| crystal | case | theory | remark | result |
|---|---|---|---|---|
| As_Ga defect near the HfO2-on-GaAs(110) interface | 7.1 Å toward the GaAs interior from interface 2, at the lower (110) face of GaAs against HfO2, 4 As neighbour shell | r2SCAN | one site in one model; the same calculation in HSE06 missed its lab check | +2/+1 CTL relative to the GaAs VBM 0.11 eV; +1/0 CTL relative to the GaAs VBM 0.50 eV |
| Ga replacing As near the interface between pseudomorphic Al0.25Ga0.75As and the GaAs(001) substrate | 0.9 Å from the interface 1 plane, in GaAs, coordinated to 4 Ga | HISS | one site in one model; not converged with the cell's size; the same calculation in HSE06 missed its lab check | +1/0 CTL relative to the GaAs VBM 0.19 eV; 0/-1 CTL relative to the GaAs VBM 0.46 eV; -1/-2 CTL relative to the GaAs VBM 0.90 eV |
| an As vacancy near the interface of Al2O3 on As-terminated GaAs(001) | 0.7 Å into the GaAs from interface 1, the upper As-terminated (001) face of GaAs against Al2O3 | HISS | one site in one model; one charge is only metastable; includes a wider rearrangement of the stack; the defect moves or rebonds away from this site; the carrier is trapped on other atoms nearby; the same calculation in HSE06 missed its lab check | -1/-2 CTL relative to the GaAs VBM 1.83 eV |
| vacant P site near the interface of pseudomorphic In0.5Ga0.5P on GaAs(001) | 3.5 Å deep in In0.5Ga0.5P from interface 1, site coordinated by 2 Ga and 2 In | r2SCAN | one site in one model; one charge is only metastable; includes a wider rearrangement of the stack; the same calculation in HSE06 missed its lab check | -1/-2 CTL relative to the GaAs VBM 1.05 eV |